Relaxed structures from a DFT study of these cases:
- C on O's site with added H near the interface of amorphous Al2O3 on β-Ga2O3(-201)
- C on O's site near the interface of amorphous Al2O3 on β-Ga2O3(-201)

They can include metastable forms and reference structures, such as a clean host or a free molecule. Learned potentials proposed many of the starting structures, and made any amorphous part.

A periodic cell (Al48CGa60O161, charge +4), relaxed in r2SCAN:
270
Lattice="10.5862 0 0 0.3246 10.5813 0 0 0 25.3893" pbc="T T T"
Al 0.492 9.933 0.003
Ga 6.006 8.662 0.115
Ga 3.719 6.637 0.172
Ga 9.925 2.253 0.321
Ga 7.866 0.119 0.411
Ga 1.734 4.223 0.412
O 3.415 4.842 0.839
O 5.48 6.925 0.8
O 1.029 2.672 1.105
O 0.429 5.501 1.079
O 7.623 9.068 1.079
O 4.809 9.915 1.124
O 9.631 0.453 1.193
O 3.93 1.887 1.24
O 6.272 3.983 1.151
O 8.427 6.101 1.161
O 6.699 1.38 1.315
O 2.665 7.645 1.291
O 10.518 8.47 1.32
O 1.898 10.407 1.303
O 8.91 3.33 1.485
Ga 6.514 5.848 1.968
Ga 4.389 3.729 2.06
Ga 3.258 9.245 2.119
Ga 2.139 1.573 2.192
Ga 1.08 7.146 2.195
Ga 8.741 7.997 2.157
Ga 5.134 0.754 2.389
Ga 7.322 2.865 2.458
Ga 9.444 4.924 2.452
Ga 10.892 10.079 2.601
O 5.012 5.266 3.127
O 2.838 3.166 3.188
O 7.196 7.302 3.158
O 3.388 0.352 3.297
O 9.942 6.696 3.262
O 5.568 2.491 3.351
O 7.736 4.593 3.367
O 4.317 8.177 3.444
O 1.55 8.8 3.377
O 0.709 1.034 3.482
O 2.099 6.031 3.464
O 9.316 9.417 3.499
O 10.578 3.956 3.61
O 6.476 10.243 3.591
O 8.354 1.776 3.681
Ga 3.837 6.462 3.866
Ga 6.047 8.481 3.921
Ga 10.09 2.254 4.016
Ga 1.732 4.333 4.03
Ga 7.843 0.088 4.116
Ga 3.287 0.468 5.119
Ga 9.81 6.873 5.101
Ga 5.442 2.628 5.18
Ga 7.655 4.739 5.18
Ga 1.458 8.925 5.181
O 4.955 0.96 5.81
O 7.113 3.081 5.846
O 9.332 5.217 5.789
O 0.876 7.301 5.8
O 3.112 9.411 5.806
O 10.022 2.384 5.916
O 4.28 3.827 5.919
O 1.573 4.48 5.948
O 6.522 5.95 5.928
O 3.716 6.559 5.851
O 5.92 8.625 5.861
O 10.87 10.135 5.927
O 7.688 0.322 6.043
O 2.166 1.663 5.956
O 8.678 8.04 5.998
Ga 8.382 2.055 6.779
Ga 4.961 5.375 6.825
Ga 6.257 10.261 6.783
Ga 0.624 1.084 6.89
Ga 2.735 3.199 6.913
Ga 1.977 6.19 6.856
Ga 4.169 8.286 6.898
Ga 9.317 9.576 6.905
Ga 10.394 4.162 6.992
Ga 7.14 7.431 6.985
O 9.433 0.709 7.909
O 0.955 2.87 7.981
O 8.812 3.512 8.003
O 5.349 7.107 7.952
O 2.673 7.619 7.997
O 7.488 9.292 7.998
O 4.78 9.877 7.982
O 3.238 4.883 8.072
O 0.475 5.675 8.07
O 3.803 2.212 8.203
O 5.952 4.338 8.165
O 1.591 0.026 8.267
O 8.177 6.41 8.256
O 10.369 8.627 8.321
O 6.85 1.619 8.63
Ga 3.338 0.534 8.787
Ga 7.645 4.726 8.779
Ga 9.864 6.88 8.831
Ga 1.613 8.836 8.773
Ga 4.617 3.565 9.124
Ga 9.966 0.057 9.541
C 7.221 1.782 9.693
Ga 0.701 3.048 9.83
Ga 2.724 5.318 9.847
Ga 5.084 7.228 9.804
Ga 7.285 9.387 9.869
O 4.56 5.489 10.329
O 0.264 1.366 10.43
O 2.459 3.539 10.355
O 6.771 7.697 10.387
O 8.973 9.821 10.469
O 10.164 4.283 10.639
O 1.673 6.527 10.64
O 3.896 8.431 10.577
O 1.132 9.254 10.558
O 5.805 0.038 10.655
O 3.105 0.682 10.65
O 7.436 4.806 10.661
O 9.592 7.034 10.692
O 5.19 2.863 10.756
Ga 4.553 9.971 11.625
Ga 1.319 0.344 11.703
Ga 0.187 5.849 11.73
Ga 7.798 6.716 11.688
Ga 3.422 2.48 11.757
Ga 8.658 3.894 11.848
Ga 5.615 4.551 11.805
Ga 2.38 7.939 11.761
Ga 9.982 8.758 11.786
Ga 6.234 1.537 11.91
O 1.888 1.885 12.647
O 6.247 6.107 12.649
O 10.658 10.315 12.649
O 9.641 2.585 12.721
O 6.913 3.263 12.728
O 4.044 4.009 12.73
O 8.416 8.211 12.689
O 2.804 9.633 12.677
O 7.486 0.468 12.765
O 4.6 1.205 12.797
O 1.249 4.726 12.81
O 9.054 5.511 12.801
O 0.637 7.599 12.814
O 5.619 8.924 12.799
O 3.424 6.853 12.916
Ga 9.165 0.928 13.367
Ga 0.717 3.072 13.409
Ga 2.882 5.202 13.53
Ga 5.101 7.303 13.508
Ga 7.276 9.403 13.463
Al 2.725 9.758 14.49
Al 4.587 1.217 14.641
Al 6.859 3.393 14.628
Al 9.085 5.571 14.667
Al 0.519 7.687 14.689
O 6.244 1.762 14.945
O 4.391 10.139 14.926
O 8.536 3.92 14.999
O 1.234 0.305 15.121
O 10.736 6.005 15.105
O 9.024 1.014 15.175
O 0.658 2.959 15.207
O 5.632 4.569 15.207
O 2.125 8.262 15.199
O 2.824 5.094 15.311
O 7.94 6.736 15.322
O 5.272 7.401 15.327
O 7.195 9.54 15.272
O 3.449 2.352 15.381
O 9.914 8.8 15.411
Al 1.773 1.757 16.039
Al 6.38 6.117 15.974
Al 4.009 3.927 16.142
Al 7.224 0.73 16.157
Al 9.584 2.789 16.222
Al 5.489 9.087 16.207
Al 10.435 10.401 16.194
Al 1.314 5.19 16.503
Al 8.399 8.33 16.469
O 7.874 2.374 16.945
O 5.538 0.206 17.008
O 0.045 1.431 17.117
Al 2.288 8.351 17.052
O 10.425 4.212 17.188
O 1.423 6.819 17.339
O 6.689 8.117 17.349
O 3.901 9.091 17.28
O 8.648 10.268 17.256
O 6.909 5.266 17.405
O 0.979 9.525 17.441
O 2.604 4.199 17.46
O 2.536 1.075 17.557
O 5.056 3.534 17.662
O 9.257 7.207 17.706
Al 4.024 0.186 17.945
Al 6.935 3.421 18.105
Al 1.005 0.48 18.313
Al 8.197 5.927 18.39
Al 3.784 4.122 18.75
Al 0.273 7.403 18.712
Al 7.765 0.496 18.896
Al 10.189 4.082 18.936
O 8.435 4.229 18.989
O 6.617 1.891 19.136
Al 6.596 8.246 19.146
O 10.662 5.733 19.557
O 2.096 7.912 19.576
O 4.358 0.443 19.676
O 4.161 5.567 19.667
O 7.462 6.786 19.737
O 4.901 8.334 19.726
O 7.525 9.599 19.745
O 0.459 2.842 19.84
O 9.147 0.664 19.903
O 10.289 8.574 19.93
O 1.163 0.158 19.964
O 3.482 2.923 20.001
Al 3.585 7.174 20.134
Al 5.21 2.055 20.277
Al 1.932 3.043 20.812
Al 1.232 9.091 20.845
Al 4.407 9.709 20.807
Al 10.532 1.25 20.923
O 5.817 3.708 20.942
Al 9.059 9.567 20.896
Al 5.03 5.289 21.332
Al 0.325 5.801 21.307
Al 7.985 6.466 21.409
O 1.66 4.635 21.658
O 4.08 6.845 21.816
O 2.908 9.401 21.765
O 1.57 1.8 21.95
O 9.249 5.214 21.851
O 8.658 7.999 21.931
O 10.605 10.212 21.938
O 5.418 1.46 21.972
O 0.928 7.303 21.985
O 6.406 6.218 22.089
O 5.527 9.305 22.11
O 9.504 2.183 22.247
O 8.153 10.514 22.339
Al 5.621 3.124 22.741
Al 6.166 0.05 22.751
O 4.303 4.386 22.757
Al 5.49 7.619 22.828
Al 8.91 3.714 22.893
Al 2.66 4.738 23.145
Al 9.271 0.624 23.214
O 7.21 3.687 23.472
Al 3.124 9.382 23.549
Al 1.761 1.695 23.665
Al 1.004 7.349 23.718
Al 8.644 8.274 23.672
O 6.938 7.945 24.001
O 3.075 0.504 24.101
O 2.085 3.381 24.142
O 2.202 6.093 24.224
O 9.893 7.026 24.24
O 4.282 8.123 24.207
O 1.549 8.926 24.268
O 0.259 1.013 24.368
O 5.291 2.408 24.405
O 9.763 4.1 24.435
O 9.424 9.713 24.425
O 6.227 10.485 24.519
O 8.277 1.667 24.704
Al 4.511 0.963 25.117
Al 6.847 2.871 25.099
Al 9.617 5.639 25.278

A periodic cell (Al48CGa60O161), relaxed in r2SCAN:
270
Lattice="10.5862 0 0 0.3246 10.5813 0 0 0 25.3893" pbc="T T T"
Al 0.46 9.937 0.028
Ga 5.969 8.682 0.123
Ga 3.678 6.658 0.213
Ga 9.878 2.256 0.346
Ga 7.828 0.144 0.418
Ga 1.69 4.237 0.444
O 3.379 4.856 0.821
O 5.448 6.941 0.783
O 7.603 9.076 1.036
O 0.984 2.673 1.087
O 0.398 5.517 1.072
O 4.762 9.952 1.103
O 9.592 0.469 1.178
O 3.881 1.911 1.239
O 6.207 4.019 1.16
O 8.387 6.134 1.162
O 6.651 1.431 1.267
O 2.61 7.692 1.28
O 10.487 8.49 1.31
O 1.849 10.43 1.314
O 8.814 3.385 1.41
Ga 6.457 5.883 2.018
Ga 4.341 3.76 2.085
Ga 2.078 1.601 2.231
Ga 1.04 7.183 2.241
Ga 8.691 8.024 2.185
Ga 3.213 9.273 2.164
Ga 5.069 0.789 2.417
Ga 7.271 2.896 2.481
Ga 9.383 4.946 2.476
Ga 10.843 10.112 2.631
O 4.942 5.306 3.127
O 2.766 3.209 3.162
O 7.122 7.357 3.153
O 3.32 0.384 3.3
O 5.506 2.523 3.334
O 9.895 6.712 3.261
O 7.669 4.635 3.359
O 2.076 6.027 3.422
O 4.291 8.184 3.412
O 1.495 8.828 3.399
O 0.627 1.08 3.484
O 9.256 9.448 3.451
O 6.453 10.253 3.51
O 8.326 1.765 3.6
O 10.524 3.931 3.57
Ga 3.787 6.492 3.952
Ga 5.989 8.53 4.014
Ga 10.01 2.267 4.147
Ga 1.663 4.356 4.071
Ga 7.792 0.101 4.153
Ga 9.759 6.872 5.135
Ga 3.205 0.519 5.158
Ga 5.378 2.651 5.191
Ga 7.559 4.77 5.206
Ga 1.396 8.942 5.239
O 4.904 0.963 5.729
O 9.263 5.199 5.74
O 0.859 7.268 5.732
O 3.08 9.426 5.743
O 7.074 3.084 5.755
O 2.063 1.718 5.948
O 4.22 3.842 5.933
O 1.493 4.485 5.934
O 6.411 5.968 5.936
O 3.67 6.604 5.858
O 8.609 8.057 5.93
O 5.867 8.711 5.896
O 10.801 10.161 5.94
O 7.681 0.266 5.994
O 9.867 2.398 5.996
Ga 4.849 5.389 6.929
Ga 4.107 8.351 6.94
Ga 0.516 1.121 6.962
Ga 8.113 2.022 7.003
Ga 2.673 3.253 6.97
Ga 10.289 4.135 6.999
Ga 1.901 6.227 6.956
Ga 7.056 7.497 6.951
Ga 9.25 9.578 6.962
Ga 6.266 10.485 6.985
O 9.353 0.741 7.947
O 6.567 1.462 8.042
O 0.911 2.893 7.991
O 8.714 3.555 8.049
O 3.108 5.017 7.983
O 0.351 5.655 8.002
O 5.286 7.125 7.971
O 2.541 7.768 7.952
O 7.472 9.237 7.983
O 4.724 9.891 7.977
O 1.559 0.042 8.186
O 3.714 2.18 8.188
O 5.887 4.331 8.19
O 8.099 6.436 8.195
O 10.295 8.508 8.189
Ga 3.242 0.498 8.766
Ga 5.377 2.667 8.773
Ga 7.561 4.793 8.79
Ga 9.789 6.849 8.798
Ga 1.399 8.947 8.771
Ga 9.272 0.835 9.793
Ga 5.178 7.247 9.841
Ga 0.779 3.036 9.859
Ga 2.985 5.146 9.855
Ga 7.362 9.368 9.852
O 0.38 1.31 10.366
O 2.487 3.464 10.393
O 4.673 5.585 10.434
O 6.867 7.69 10.411
O 9.086 9.737 10.374
O 3.133 0.631 10.623
O 5.257 2.799 10.632
O 10.255 4.274 10.626
O 4.001 8.425 10.608
O 1.27 9.078 10.628
O 6.152 10.527 10.597
C 8.086 2.074 10.677
O 7.447 4.942 10.651
O 1.838 6.341 10.655
O 9.673 6.984 10.66
Ga 1.37 0.268 11.628
Ga 6.424 1.504 11.62
Ga 4.633 9.959 11.614
Ga 3.522 2.421 11.653
Ga 8.671 3.723 11.652
Ga 5.692 4.541 11.736
Ga 0.277 5.771 11.678
Ga 7.88 6.647 11.703
Ga 2.462 7.863 11.657
Ga 10.095 8.721 11.665
O 1.99 1.804 12.641
O 10.717 10.275 12.627
O 4.742 1.183 12.703
O 4.107 3.963 12.668
O 6.316 6.098 12.704
O 8.531 8.174 12.668
O 2.883 9.606 12.667
O 7.538 0.448 12.828
O 9.707 2.557 12.817
O 6.888 3.375 12.778
O 9.111 5.412 12.766
O 0.688 7.529 12.783
O 5.678 8.922 12.842
O 1.289 4.68 12.863
O 3.455 6.85 12.957
Ga 9.235 0.881 13.372
Ga 0.818 2.995 13.384
Ga 7.369 9.353 13.413
Ga 2.956 5.155 13.467
Ga 5.151 7.283 13.477
Al 2.792 9.741 14.437
Al 4.669 1.226 14.51
Al 6.873 3.403 14.551
Al 9.131 5.497 14.596
Al 0.562 7.646 14.599
O 4.449 10.169 14.939
O 6.295 1.769 15.004
O 1.293 0.253 15.144
O 8.544 3.877 15.085
O 10.767 5.98 15.116
O 9.083 0.985 15.198
O 0.729 2.917 15.214
O 5.651 4.55 15.232
O 2.164 8.243 15.158
O 2.871 5.059 15.275
O 8.007 6.683 15.317
O 5.324 7.388 15.321
O 7.263 9.5 15.254
O 3.523 2.321 15.353
O 9.986 8.761 15.397
Al 6.425 6.089 15.938
Al 1.855 1.723 16.007
Al 7.303 0.681 16.116
Al 4.058 3.908 16.106
Al 9.639 2.739 16.215
Al 5.559 9.066 16.164
Al 10.495 10.358 16.185
Al 1.355 5.165 16.448
Al 8.46 8.296 16.425
Al 2.341 8.318 16.964
O 5.646 0.133 17.065
O 0.108 1.382 17.128
O 7.971 2.256 17.076
O 10.48 4.179 17.187
O 8.723 10.202 17.236
O 1.503 6.791 17.345
O 6.746 8.08 17.335
O 3.947 9.059 17.258
O 2.646 4.178 17.437
O 6.928 5.251 17.403
O 2.606 1.046 17.547
O 1.039 9.464 17.456
O 5.091 3.511 17.673
O 9.31 7.193 17.704
Al 4.093 0.15 17.918
Al 6.971 3.405 18.097
Al 1.08 0.436 18.289
Al 8.212 5.942 18.367
Al 3.808 4.113 18.729
Al 0.327 7.424 18.69
Al 7.792 0.542 18.817
Al 10.218 4.103 18.919
O 8.465 4.253 18.989
Al 6.625 8.271 19.111
O 6.622 1.913 19.175
O 10.704 5.746 19.557
O 2.101 7.905 19.627
O 4.364 0.443 19.669
O 4.173 5.56 19.664
O 7.481 6.807 19.723
O 4.921 8.339 19.712
O 7.542 9.634 19.705
O 9.142 0.688 19.89
O 0.463 2.871 19.861
O 10.297 8.585 19.924
O 1.166 0.172 19.958
O 3.485 2.937 20.008
Al 3.606 7.174 20.115
Al 5.211 2.063 20.283
Al 1.937 3.066 20.825
Al 4.409 9.711 20.797
Al 10.525 1.274 20.903
Al 1.228 9.103 20.851
Al 9.052 9.605 20.865
O 5.812 3.718 20.974
Al 5.028 5.297 21.342
Al 0.326 5.82 21.305
Al 7.985 6.496 21.396
O 1.662 4.657 21.674
O 9.239 5.238 21.839
O 4.086 6.861 21.802
O 2.911 9.425 21.771
O 8.642 8.033 21.927
O 10.597 10.239 21.922
O 5.391 1.473 21.981
O 1.57 1.821 21.96
O 0.902 7.323 22.003
O 6.407 6.237 22.078
O 5.541 9.315 22.086
O 9.493 2.209 22.239
O 8.14 10.55 22.319
Al 6.157 0.067 22.748
Al 5.606 3.134 22.766
O 4.289 4.409 22.772
Al 5.481 7.64 22.827
Al 8.89 3.736 22.898
Al 9.259 0.645 23.215
Al 2.647 4.757 23.174
O 7.192 3.702 23.494
Al 3.101 9.408 23.56
Al 1.736 1.716 23.683
Al 0.976 7.369 23.736
Al 8.623 8.289 23.676
O 6.915 7.96 23.994
O 3.054 0.528 24.106
O 2.06 3.404 24.155
O 2.19 6.13 24.218
O 9.863 7.038 24.242
O 4.265 8.155 24.191
O 1.523 8.95 24.265
O 0.235 1.025 24.362
O 5.271 2.417 24.413
O 9.753 4.143 24.411
O 9.41 9.726 24.405
O 6.198 10.496 24.505
O 8.257 1.67 24.68
Al 4.489 0.97 25.147
Al 6.821 2.88 25.148
Al 9.582 5.655 25.298

A periodic cell (Al48CGa60O161, charge +3, net moment 1 μB), relaxed in r2SCAN:
270
Lattice="10.5862 0 0 0.3246 10.5813 0 0 0 25.3893" pbc="T T T"
Al 0.466 9.925 0.014
Ga 5.98 8.663 0.12
Ga 3.693 6.643 0.187
Ga 9.897 2.247 0.338
Ga 7.836 0.12 0.406
Ga 1.706 4.224 0.418
O 3.389 4.843 0.835
O 5.455 6.926 0.799
O 0.998 2.674 1.114
O 0.404 5.494 1.09
O 7.604 9.062 1.062
O 4.77 9.926 1.108
O 9.6 0.45 1.194
O 3.903 1.892 1.234
O 6.241 3.994 1.16
O 8.399 6.107 1.176
O 6.671 1.397 1.296
O 2.632 7.662 1.284
O 10.497 8.459 1.309
O 1.858 10.414 1.32
O 8.873 3.339 1.484
Ga 6.473 5.864 2
Ga 4.368 3.736 2.056
Ga 3.229 9.25 2.137
Ga 2.099 1.574 2.206
Ga 1.054 7.154 2.207
Ga 8.706 7.984 2.159
Ga 5.086 0.763 2.389
Ga 7.291 2.867 2.468
Ga 9.411 4.915 2.475
Ga 10.864 10.082 2.612
O 4.969 5.273 3.136
O 2.815 3.159 3.175
O 7.144 7.32 3.172
O 3.329 0.367 3.294
O 5.537 2.499 3.342
O 9.912 6.669 3.271
O 7.698 4.596 3.384
O 2.081 6.019 3.433
O 4.284 8.177 3.435
O 1.509 8.8 3.392
O 0.643 1.049 3.516
O 9.294 9.387 3.46
O 6.436 10.231 3.526
O 8.307 1.753 3.678
O 10.534 3.932 3.652
Ga 3.802 6.472 3.907
Ga 1.709 4.325 4
Ga 5.995 8.499 3.98
Ga 7.804 0.039 4.061
Ga 10.014 2.243 4.113
Ga 3.199 0.51 5.129
Ga 9.78 6.837 5.113
Ga 5.398 2.618 5.171
Ga 7.572 4.746 5.202
Ga 1.409 8.921 5.209
O 4.889 0.95 5.755
O 9.261 5.178 5.821
O 0.858 7.261 5.768
O 3.065 9.438 5.782
O 7.683 0.146 5.931
O 7.077 3.082 5.852
O 4.255 3.81 5.939
O 1.584 4.468 5.897
O 3.679 6.599 5.856
O 8.625 7.99 5.949
O 5.862 8.684 5.896
O 2.072 1.707 5.99
O 9.817 2.432 6.037
O 6.427 5.935 5.957
O 10.816 10.131 5.957
Ga 8.078 1.794 6.791
Ga 10.517 4.157 6.786
Ga 4.842 5.373 6.889
Ga 1.949 6.243 6.949
Ga 7.057 7.479 6.93
Ga 4.115 8.332 6.915
Ga 9.277 9.489 6.938
Ga 6.235 10.412 6.949
Ga 0.538 1.084 6.957
Ga 2.749 3.221 6.976
O 9.349 0.721 7.894
O 6.599 1.376 7.995
O 0.847 2.906 8
O 3.117 5.003 7.975
O 0.373 5.607 7.994
O 5.314 7.094 7.985
O 2.577 7.747 7.987
O 7.479 9.206 7.982
O 4.731 9.846 8.02
O 1.538 0.042 8.242
O 3.737 2.159 8.236
O 5.851 4.284 8.188
O 8.121 6.377 8.193
O 10.292 8.484 8.238
Ga 3.244 0.469 8.783
Ga 5.434 2.576 8.774
O 8.341 3.296 8.835
Ga 9.817 6.796 8.813
Ga 1.415 8.916 8.782
Ga 7.199 5.103 9.015
Ga 9.4 0.768 9.727
C 8.437 2.63 9.84
Ga 3.008 5.201 9.841
Ga 5.124 7.347 9.835
Ga 7.315 9.43 9.835
Ga 0.809 3.109 9.868
O 0.374 1.386 10.393
O 2.52 3.51 10.38
O 4.72 5.628 10.399
O 6.845 7.728 10.396
O 9.019 9.855 10.411
O 5.848 0.061 10.637
O 3.13 0.681 10.645
O 5.442 2.797 10.645
O 1.835 6.381 10.638
O 3.956 8.501 10.603
O 1.236 9.118 10.636
O 10.202 4.291 10.652
O 9.656 7.019 10.672
O 7.425 5.015 10.807
Ga 4.605 10 11.641
Ga 1.361 0.3 11.665
Ga 3.465 2.454 11.68
Ga 0.285 5.848 11.706
Ga 2.434 7.907 11.689
Ga 10.088 8.767 11.675
Ga 5.67 4.617 11.784
Ga 7.837 6.759 11.782
Ga 6.277 1.556 11.857
Ga 8.685 3.886 11.87
O 1.944 1.858 12.634
O 4.108 3.992 12.639
O 10.69 10.328 12.609
O 7.542 0.514 12.738
O 9.702 2.589 12.746
O 6.958 3.305 12.74
O 8.516 8.272 12.665
O 2.859 9.638 12.682
O 4.648 1.224 12.77
O 1.296 4.709 12.831
O 9.109 5.51 12.82
O 6.295 6.143 12.767
O 0.679 7.568 12.794
O 5.681 8.954 12.814
O 3.461 6.869 12.928
Ga 9.224 0.932 13.375
Ga 0.792 3.047 13.408
Ga 7.347 9.436 13.439
Ga 2.95 5.19 13.485
Ga 5.121 7.348 13.528
Al 2.76 9.766 14.47
Al 4.622 1.23 14.61
Al 6.889 3.404 14.608
Al 0.553 7.685 14.644
Al 9.13 5.563 14.668
O 6.278 1.769 14.947
O 4.424 10.158 14.931
O 8.563 3.918 15.025
O 1.264 0.301 15.128
O 0.19 6.011 15.119
O 9.058 1.01 15.18
O 0.698 2.955 15.213
O 5.657 4.562 15.208
O 2.153 8.269 15.184
O 2.87 5.083 15.276
O 7.982 6.737 15.324
O 7.238 9.553 15.256
O 3.486 2.351 15.373
O 5.299 7.416 15.35
O 9.957 8.796 15.405
Al 1.811 1.756 16.036
Al 6.411 6.115 15.951
Al 7.264 0.726 16.147
Al 4.043 3.93 16.129
Al 9.619 2.786 16.226
Al 5.528 9.095 16.204
Al 10.473 10.394 16.192
Al 1.349 5.196 16.48
Al 8.44 8.331 16.462
O 5.584 0.201 17.023
O 7.914 2.353 16.972
Al 2.319 8.351 17.017
O 0.077 1.425 17.122
O 10.459 4.213 17.187
O 1.475 6.817 17.347
O 6.729 8.133 17.35
O 3.928 9.096 17.276
O 8.685 10.259 17.253
O 2.636 4.204 17.44
O 6.929 5.274 17.396
O 1.015 9.517 17.446
O 2.569 1.078 17.559
O 5.081 3.536 17.665
O 9.292 7.209 17.708
Al 4.057 0.186 17.939
Al 6.958 3.423 18.1
Al 1.039 0.475 18.311
Al 8.214 5.941 18.381
Al 3.8 4.123 18.741
Al 0.309 7.413 18.713
Al 7.779 0.507 18.88
Al 10.208 4.095 18.93
O 8.453 4.243 18.984
O 6.629 1.902 19.145
Al 6.61 8.258 19.14
O 10.683 5.74 19.561
O 2.097 7.91 19.604
O 4.369 0.445 19.676
O 4.168 5.566 19.668
O 7.475 6.796 19.732
O 4.91 8.336 19.724
O 7.534 9.613 19.74
O 0.466 2.853 19.845
O 9.15 0.675 19.906
O 10.295 8.58 19.932
O 1.168 0.166 19.967
O 3.486 2.929 19.998
Al 3.593 7.175 20.132
Al 5.219 2.059 20.278
Al 1.939 3.051 20.816
Al 4.409 9.711 20.806
Al 10.532 1.261 20.922
Al 1.233 9.099 20.852
Al 9.06 9.578 20.894
O 5.816 3.711 20.955
Al 5.028 5.291 21.338
Al 0.325 5.805 21.312
Al 7.986 6.474 21.406
O 1.661 4.64 21.666
O 4.08 6.848 21.815
O 2.91 9.409 21.77
O 9.245 5.22 21.852
O 8.651 8.009 21.935
O 10.605 10.223 21.939
O 5.411 1.463 21.975
O 1.57 1.808 21.954
O 0.915 7.307 22
O 6.405 6.224 22.083
O 5.531 9.307 22.104
O 9.502 2.193 22.25
O 8.149 10.528 22.334
Al 6.163 0.054 22.75
Al 5.612 3.125 22.75
O 4.294 4.391 22.763
Al 5.484 7.624 22.828
Al 8.898 3.72 22.901
Al 9.265 0.631 23.217
Al 2.652 4.74 23.158
O 7.198 3.689 23.485
Al 3.108 9.385 23.555
Al 1.744 1.697 23.671
Al 0.985 7.351 23.731
Al 8.629 8.272 23.678
O 6.922 7.945 24.003
O 3.059 0.508 24.103
O 2.068 3.384 24.149
O 2.188 6.098 24.229
O 9.873 7.023 24.249
O 4.27 8.13 24.204
O 1.532 8.93 24.271
O 0.244 1.014 24.374
O 5.274 2.408 24.407
O 9.747 4.109 24.442
O 9.41 9.713 24.42
O 6.217 10.488 24.517
O 8.264 1.667 24.701
Al 4.494 0.96 25.123
Al 6.827 2.867 25.117
Al 9.592 5.64 25.296
